Computed values

[r2SCAN] amorphous phase of In-Ga-Zn-O with 1:3:2 cation stoichiometry, O atom (bonded to 2 Ga and 2 Zn; 3.48 Å from the defect) at interstitial H (charge +1; as a hydroxyl; nearest metals Ga at 2.4 Å, Zn at 2.6 Å, In at 2.6 Å, Ga at 2.7 Å and Zn at 2.9 Å) (remark: such values missed their lab check; a learned potential made the glass; the sign means little, as η is near 1): quadrupole coupling C_Q of ¹⁷O = -1.96 MHz, field-gradient asymmetry η = 0.98
[r²SCAN+rVV10 on rev-vdW-DF2 geometries] 4H-SiC(0001), with one OH on each top Si atom, ordered monolayer of the silanetriol C18H40O3Si (O-H* + R-Si(OH)3 → O-Si(OH)2R* + H2O, R = octadecyl), areal density 4.07 nm⁻², 1-molecule supercell (remark: this kind of calculation missed its lab check; on the hexagonally stacked one of this polytype's two terraces; such changes were mostly too negative; the silanes aren't cross-linked): change in work function on coating (the step in the vacuum level, with no band bending) = 0.81 eV
[HISS] monoclinic ZrO2 (P21/c), Ca on Zr's site, net spin 0 μB at charge 0 and 1 μB at charge -1 (remark: one charge is never the lowest (negative U)): mass-weighted displacement ΔQ between the charge states (0/-1) = 6.41 amu^½ Å, largest displacement of an atom between the charge states (0/-1) = 1.22 Å
[harmonic transition-state theory on optB88-vdW//rev-vdW-DF2] AlH3Cl* dissociation to AlH3* + Cl* at the (111) surface of iridium (remark: the same calculation in rev-vdW-DF2 missed its lab check on barriers; a bond is so stretched that an adsorbate may be little more than its pieces; the barrier may be far too high, as the path may not begin at the reactant's lowest pose): log10 of the forward rate constant in s⁻¹ (200 °C) = -0.7, log10 of the forward rate constant in s⁻¹ (300 °C) = 1.6, log10 of the forward rate constant in s⁻¹ (400 °C) = 3.2, log10 of the backward rate constant in s⁻¹ (300 °C, per site at unit coverages) = 10.9
[PBE0-D3(BJ)/SMD//B3LYP-D4] Sn(OH)3-NHSn(OH)3 + H3O⁺ acid hydrolysis reaction (aq, Sn–N cleavage, cluster model of oxidized Sn nitride surface), 3 more waters included explicitly, 1 mol dm⁻³ etchant, proceeds by hydrolysis (remark: this method missed its lab check; no saddle was found, so a constrained structure stands in for it; includes the metal's uptake of water; the metal may hold too few waters; forms with a further bridge, which can be much lower, were left out): Gibbs energy of the transition state relative to the separated reactants (Sn-N breaks, 25 °C) = -34.6 kJ/mol
[transition-state theory on rev-vdW-DF2//r²SCAN+rVV10] amorphous Si3N4 with surface densities of 4.3 NH2 and 4.3 NH per nm², reaction N-H* + Hf(NMe2)4 → N-Hf(NMe2)3* + HNMe2 (Hf(NMe2)4 = tetrakis(dimethylamido)hafnium) at a full inhibitor layer of trichloro(propyl)silane (bound by Si(nPr)Cl3 + H* → SiC3H7Cl2* + HCl; 2.6 per nm²), 1.16 nm² supercell, gas pressure 10 Pa (remark: not checked against measurements; an unconfirmed saddle; its edge-sharing tetrahedra may be unusually reactive; one patch of a glass that a learned potential made; the slab has a lower form; with estimated vibrations): Arrhenius activation energy of the reaction from the adsorbed state (250 °C) = 2.50 eV, log10 of the rate constant of the reaction from the adsorbed state in s⁻¹ (250 °C) = -15.5, log10 of the reverse rate constant in s⁻¹ (250 °C) = 8.6, log10 of the reaction probability per collision (250 °C) = -29.1
[r2SCAN] pentamolybdenum trisilicide (Mo5Si3) (I4/mcm), off-center N on the Mo site, Wyckoff position 4b (Mo): relaxation volume (192-site supercell) = -3.5 Å³, distance from the defect atom to the nearest Si atom = 1.84 Å, displacement of the N defect atom from the center of its site = 1.34 Å, Bader charge of the N defect atom = -1.58 e
[rev-vdW-DF2//r²SCAN+rVV10] amorphous SiO2 with 4.1 OH per 100 Å² of surface, inhibitor layer of trichloro(propyl)silane (bound by Si(nPr)Cl3 + H* → SiC3H7Cl2* + HCl), surface cell area 1.45 nm² (remark: r2SCAN+rVV10 missed its lab check on layers' densities and losses; one patch of a glass that a learned potential made; the slab has a lower form; this layer may not form): saturation coverage (until sites run out or further molecules gain over 0.5 eV less than the first) = 2.1 molecules per nm²
[LAK ΔSCF on r²SCAN geometries] amorphous HfO2 between TiN(001) electrodes, O atom (bonded to 2 Hf at 2.00 Å and 1 Ti at 2.04 Å; 2.9 Å from the defect's centre; 2.0 Å into the amorphous HfO2 from the electrode's outer plane) at O on N's site (in the electrode's outer plane) in a stack (remark: atoms' shifts narrowly missed their lab check; one small model of the interface; the stack has a lower, rebuilt form): core-level O 1s binding-energy shift (relative to the same atom without the defect) = 0.09 eV
[r2SCAN] amorphous InGaZnO4 (a-InGaZnO4), O atom (bonded to 1 Ga and 3 Zn; 3.77 Å from the defect) at interstitial H (charge -1; as a hydroxyl; nearest metals In at 2.6 Å, Zn at 2.6 Å, Ga at 2.7 Å, Ga at 2.8 Å and In at 3.0 Å) (remark: not checked against measurements; a learned potential made the glass; metals trap two of the electrons, and in HSE06 such forms are almost never as stable as charge +1; includes a lasting rearrangement of the glass; without the cell's charged background, about 0.2 eV higher per unit of positive charge; with the core hole its sign may differ): initial-state O 1s binding-energy shift (relative to its element's mean in the defect-free film) = 0.53 eV, initial-state O 1s binding-energy shift (relative to the same atom without the defect) = 0.19 eV
[HSE06] lutetium monosilicide (LuSi) (Cmcm), DFT-r2SCAN optimised structure, c_0 < a_0 < b_0: ballistic conductance per area (across the (111) plane) = 0.571 ×10¹⁵ S/m²
[scalar-relativistic LDA] single gas-phase pair of neutral Al and Xe atoms, lowest-energy electronic solution found, vs. two non-interacting atoms (remark: not checked against measurements): interaction energy (3.25 Å apart) = -0.164 eV, interaction energy (3.5 Å apart) = -0.154 eV
[r2SCAN] polar orthorhombic (Pca21) HfO2 with Nd on 6.25% of the cation sites and compensating vacancies on 1.56% of the O sites, (001) film at +2% biaxial strain, one quasi-random Hf30Nd2O63 cell, single domain, axis 1 the long one and 3 along the polarization as counted from fluorite (remark: not checked against measurements): piezoelectric constant e33 = -2.25 C/m², piezoelectric constant e31 = -3.86 C/m², piezoelectric constant e32 = -2.13 C/m², piezoelectric constant e15 = -0.81 C/m², piezoelectric constant e24 = 0.28 C/m²
[PBEsol] wurtzite-structure GaN with 33.3% of its cation sites occupied by In, (0001)-oriented film at -1% biaxial strain, single Ga32In16N48 special quasirandom structure (remark: not checked against measurements): electromechanical coupling kt² = 1.7 %
[ωB97M-V//ωB97X-D3(BJ)] the gas-phase dissociative electron attachment e⁻ + Si2H5Cl → SiH2Cl⁻ + SiH3, parent molecule: chlorodisilane (remark: not checked against measurements): thermochemical threshold energy at 0 K = 1.36 eV
[HISS] O_i defect in amorphous In-Zn oxide, cation ratio In:Zn = 5:1, site relaxing to a peroxide at q = 0, d(O–In) = 2.13, 2.21 Å on the first O and 2.14, 2.33, 2.63 Å on the second (remark: a learned potential made the glass; not checked against measurements, and a related check on crystals missed; a single hole may be bound too weakly; one site in one model): transition level below conduction band (0/-1) = 0.37 eV, transition level below conduction band (-1/-2) = 1.45 eV, transition level above valence band (0/-1) = 2.27 eV, transition level above valence band (-1/-2) = 1.18 eV